{"formula": "CuGaAl", "sg": "P4/nmm", "xc": "PET-MAD-S 1.6 (machine-learned potential)", "elastic stiffness constant C44 [GPa]": 64.05, "VRH Poisson's ratio": 0.267, "longitudinal sound speed in the polycrystalline material [km/s]": 5.420, "transverse sound velocity v_t of the polycrystalline aggregate [km/s]": 3.057, "Θ_D (elastic) [K]": 402.6}
{"formula": "Ti4LiAg", "sg": "P4/mmm", "xc": "MACE-MPA-0 (machine-learned potential)", "elastic stiffness constant C44 [GPa]": 34.19, "VRH Poisson's ratio": 0.339, "longitudinal sound speed in the polycrystalline material [km/s]": 4.600, "transverse sound velocity v_t of the polycrystalline aggregate [km/s]": 2.269, "Θ_D (elastic) [K]": 290.7}